second transition state in the aqueous cleavage of the Ge-H bond of Ge(SiH3)3-H (a cluster model of SiGe) by OH⁻ with N(CH3)4⁺, 3 further explicit waters, etchant at 1 mol/L, its parts already together, direct path with no adduct; at this point: H transfer by B3LYP-D4/C-PCM -> length of the Ge–H bond to the leaving group 3.350 Å, imag. freq. (abs. value) 786 cm^-1
transition state in the aqueous cleavage of the Ge-H bond of GeH2(GeH3)-H (a cluster model of germanium) by F⁻ with NH4⁺, 3 further explicit waters, etchant at 1 mol/L, its parts already together, direct path with no adduct; at this point: Ge-F forms, Ge-H breaks and H transfer by B3LYP-D4/C-PCM -> length of the Ge–H bond to the leaving group 1.957 Å, imag. freq. (abs. value) 638 cm^-1, germanium–fluorine separation along the forming bond 1.984 Å, angle between the incoming and leaving groups at the reaction center 175 degrees